Computed values

r2SCAN gives Li2CdSiSeSTe2 (Cm) an E_f of -0.82 eV/atom.
AM05 gives NiRhCa (No. 74) (remark: doubtful: it includes the strain energy of another functional's geometry) an E_f of -0.27 eV/atom.
SevenNet-0 (machine-learned potential) predicts that In2TlRbCl4 (No. 10) has an E_f of -1.23 eV/atom.
r2SCAN+D3(BJ) gives Tl2SrO2 (No. 166) an E_f of -1.68 eV/atom.
SevenNet-0 (machine-learned potential) predicts that Al5As4Sb (No. 160) has an E_f of -0.42 eV/atom.
LDA gives Zr4Te3Se (C2) (remark: doubtful: it includes the strain energy of another functional's geometry) an E_f of -1.05 eV/atom.
r2SCAN+D3(BJ)-ATM gives TaScO4 (No. 15) (remark: doubtful: it includes the strain energy of another functional's geometry) an E_f of -3.46 eV/atom.
PBEsol predicts that BeCdSi2As4 (I-4) has an E_f of -0.12 eV/atom.
r2SCAN+D3(BJ)-ATM gives BeMg2Se3 (No. 9) an E_f of -1.25 eV/atom.
PET-OMat-S (machine-learned potential) gives GaInCa2N2 (No. 99) an E_f of -0.66 eV/atom.
PET-MAD-S 1.6 (machine-learned potential) predicts that BiPb2K4Sb3 (No. 8) has an E_f of -0.38 eV/atom.
MACE-MPA-0 (machine-learned potential) gives Sn4GeTe5 (R-3m) an E_f of -0.26 eV/atom.